DFT results

At the RPBE on r²SCAN geometries level, Mg impurity in Al₃Nb in No. 139 (Δμ_i ≤ 0 and vacancy E_f ≥ 0 as the only bounds on the rich limits, no limits from other compounds) (remark: the same calculation in r2SCAN missed its lab check) shows an equilibrium activation energy for diffusion by the Al vacancy mechanism, relative to its most stable site (Nb-rich limit) of 2.52 eV and an equilibrium activation energy Q for diffusion via Al vacancies in the Al-rich limit, measured from its lowest-energy site of 3.08 eV.